DFT results

W3Ag (Pm-3m), neutral Ag vacancy, 32-atom cell, W-rich by PET-MAD-S 1.6 (machine-learned potential) -> formation enthalpy 4.38 eV
TaGe2 (P3212), neutral H interstitial, 27-atom cell, Ge-rich by DFT (PBEsol) -> formation enthalpy 0.77 eV
PbSiC2 (P3m1, #156), Va_Si^0 center (site 2 of 3), 36-atom host supercell, chemical potentials taken from the elemental phases by DFT (PBE) (remark: doubtful: it includes the strain energy of another functional's geometry) -> formation enthalpy 5.82 eV
Al3BN4 (Cmc21, #36), Cu_i^0 center, 32-atom host supercell, chemical potentials taken from the elemental phases by PET-OMat-S+D3(BJ) (machine-learned potential) -> formation enthalpy 5.35 eV
K4BePAs (R3m, #160), Va_As^0 center, 28-atom host supercell, chemical potentials taken from the elemental phases by PBE+D3 (remark: doubtful: it includes the strain energy of another functional's geometry) -> formation enthalpy 3.76 eV
Mg2SnSiN4 (I-4, #82), Va_Sn^0 center, 32-atom host supercell, chemical potentials taken from the elemental phases by RPBE (remark: doubtful: it includes the strain energy of another functional's geometry) -> formation enthalpy 6.35 eV
Hf3ZrN4 (Cmmm, #65), Va_Hf^0 center (site 1 of 2), 32-atom host supercell, chemical potentials taken from the elemental phases by MACE-MPA-0 (machine-learned potential) -> formation enthalpy 2.21 eV
baddeleyite-type HfO2, Hf_i^0 center, 24-atom supercell, O-rich conditions by DFT (r2SCAN) (remark: doubtful: it includes the strain energy of another functional's geometry) -> formation enthalpy 17.47 eV
Ge5SiN8 (Pm, #6), Va_Ge^0 center (site 1 of 5), 28-atom host supercell, chemical potentials taken from the elemental phases by DFT (r2SCAN) (remark: doubtful: it includes the strain energy of another functional's geometry) -> formation enthalpy 9.30 eV
KCo2In9 (P6/mmm, #191), Va_In^0 center (2-fold site), 24-atom host supercell, chemical potentials taken from the elemental phases by DFT (r2SCAN) -> formation enthalpy 1.90 eV
GeSi7 (R3, #146), Ge_i^0 center, 32-atom supercell, Si-rich conditions by DFT (LDA) (remark: doubtful: it includes the strain energy of another functional's geometry) -> formation enthalpy 1.18 eV
Nb3SnS8 (Imm2, #44), Va_Nb^0 center (site 2 of 2), 24-atom host supercell, chemical potentials taken from the elemental phases by PET-OMAD-S (machine-learned potential) (remark: doubtful: it includes the strain energy of another functional's geometry) -> formation enthalpy 3.60 eV
Ga3AlP4 (Pmm2, #25), Ga_i^0 center, 32-atom host supercell, chemical potentials taken from the elemental phases by PBE+D3(BJ) (remark: doubtful: it includes the strain energy of another functional's geometry) -> formation enthalpy 3.71 eV
TiTaAl6 (P4/mmm), neutral Al vacancy (next to 8 Al and 4 Ta), 32-atom cell, from the pure elements by DFT (PBEsol) -> formation enthalpy 2.38 eV
WAlBi (I4mm, #107), Va_W^0 center, 27-atom host supercell, chemical potentials taken from the elemental phases by DFT (PBE) -> formation enthalpy -0.40 eV
PtSSe (P3m1), neutral Pt vacancy (site 3 of 4), 36-atom cell, from the pure elements by rev-vdW-DF2 (remark: doubtful: it includes the strain energy of another functional's geometry) -> formation enthalpy 2.43 eV